DFT results

Compound & Space group & Case & Theory & Remark & Result \\
\hline
ZrTiGe & P-62m & - & r2SCAN meta-GGA & - & electronic density of states near the Fermi level (within about 0.2 eV) 0.588 states/eV per atom \\
Ca4Mn3Zn & Pmm2 & at 3 GPa & DFT-LDA & - & electronic density of states near the Fermi level (within about 0.2 eV) 1.093 states/eV per atom; degree of spin polarisation around EF -46.19 %; maximum site-projected spin moment 3.611 Bohr magnetons \\
Nb2Se3 & No. 11 & biaxially strained by +3.6% in the (100) plane, cell otherwise fixed & GFN1-xTB (tight binding) & - & electronic density of states near the Fermi level (within about 0.2 eV) 1.230 states/eV per atom; elastic strain energy 21.12 meV atom⁻¹; mean in-plane stress σ∥ (positive = tensile) 4.361 GPa \\
AlBSb2 & No. 160 & - & TM & - & electronic density of states near the Fermi level (within about 0.2 eV) 0.035 states/eV per atom \\
Li8Cu & I4/mmm & - & BEEF-vdW & - & electronic density of states near the Fermi level (within about 0.2 eV) 0.465 states/eV per atom \\
AgTeS2 & No. 31 & biaxial ε∥ = -1%, (010) plane & DFT-LDA & doubtful: the average over energy may be far from the value at the Fermi level itself, and can even change the other way & electronic density of states near the Fermi level (within about 0.2 eV) 0.224 states/eV per atom \\
HfVW2N2 & No. 38 & - & v2-sregTM & - & electronic density of states near the Fermi level (within about 0.2 eV) 0.546 states/eV per atom \\
HfZr2NiSi4 & No. 6 & biaxial ε∥ = -0.75%, (010) plane & MS2 & - & electronic density of states near the Fermi level (within about 0.2 eV) 0.507 states/eV per atom \\
Ta2Ti3 & No. 12 & - & optB88-vdW & - & electronic density of states near the Fermi level (within about 0.2 eV) 1.885 states/eV per atom \\
Co2NiO3 & No. 164 & - & r2SCAN meta-GGA & not the ground state; doubtful & electronic density of states near the Fermi level (within about 0.2 eV) 0.325 states/eV per atom; degree of spin polarisation around EF -100 %; maximum site-projected spin moment 2.529 Bohr magnetons \\
PtPdPb4 & P4/mmm & - & DFT-LDA & - & electronic density of states near the Fermi level (within about 0.2 eV) 0.537 states/eV per atom \\
Ca2N2S & No. 15 & at p = 8 GPa & DFT-LDA & - & electronic density of states near the Fermi level (within about 0.2 eV) 0.475 states/eV per atom \\
In2GaPBi2 & No. 119 & shear strain of +2.4% between the [001] and [110] directions & DFT-LDA & - & electronic density of states near the Fermi level (within about 0.2 eV) 0.067 states/eV per atom; elastic strain energy 1.515 meV atom⁻¹; τ 0.681 GPa \\
molybdenum monoboride & No. 141 & uniaxial [001] strain of -4.5% & r²SCAN+D3(BJ) & - & electronic density of states near the Fermi level (within about 0.2 eV) 0.308 states/eV per atom; elastic strain energy 35.29 meV atom⁻¹; σ (uniaxial, tension positive) -25.80 GPa \\
Ge3Si3C4 & Imm2 & +0.75% shear strain between [010] and [100] & GFN1-xTB (tight binding) & - & electronic density of states near the Fermi level (within about 0.2 eV) 0.130 states/eV per atom; elastic strain energy 0.142 meV atom⁻¹; τ 0.445 GPa \\
FeCoB2 & No. 26 & - & r2SCAN meta-GGA & - & electronic density of states near the Fermi level (within about 0.2 eV) 0.353 states/eV per atom; degree of spin polarisation around EF -48.70 %; maximum site-projected spin moment 1.476 Bohr magnetons \\